DFT results

## CuSO4, sheet
DFT-r2SCAN results
ionization energy: 7.75 eV

## NiWO4 [P21/c], (001) surface, 5.0 Å film
DFT-PBEsol results
ionization energy: 6.25 eV

## CaGaI₃ (110) surface [C2/m], film thickness 19.4 Å
DFT-HSE06 results
ionization energy: 6.28 eV

## ordered Sc₂S₀.₅Te₂.₅ (010) surface [C2/m], film thickness 7.8 Å
DFT (LDA) results
ionization energy: 4.95 eV

## WMo₂S₅Te [Cm], sheet, 2-layer stack
HSE06+D3(BJ) results
remark: doubtful
ionization energy: 4.73 eV

## Mg2PbS3, (11-20) film, about 8 Å thick (on the ordered crystal's own axes), with Hg for the outermost Pb
DFT-PBEsol results
ionization energy: 5.92 eV

## SrSbS2I [P21/m], (110) surface, 16.8 Å film
DFT-r2SCAN results
ionization energy: 6.10 eV

## CsHg₂GaSe₄, (001) film, thickness t ≈ 9 Å (ordered-cell indices), Cd substitution at the outermost Hg sites
vdW-DF3-opt2 results
ionization energy: 5.69 eV

## cesium hexafluoroaurate(V) [R-3], (11-20) face, film thickness 11.9 Å
r2SCAN+SOC results
ionization energy: 8.96 eV

## LuCuO₂ (11-20) surface [R-3m], film thickness 5.1 Å
DFT-r2SCAN results
ionization energy: 3.74 eV

## OsBiSe [P21/c], (010) surface, 12.8 Å film
rev-vdW-DF2 results
ionization energy: 4.69 eV

## elemental silicon (110) surface [P2₁/m], 9.7 Å film with H-terminated surfaces
TASK results
ionization energy: 4.86 eV